* RhH(CO)4 + NH2 → Rh(CO)4 + NH3 (abstraction, gas phase): ωB97X-D3(BJ) q_Hirshfeld(Rh) in product 1 0.12 e, interatomic distance R(N-H) of the newly created bond in the second product 1.01 angstrom, MBO(N–H) for the new bond in the second product 1.00, Hirshfeld partial charge q(N) in the second product -0.33 e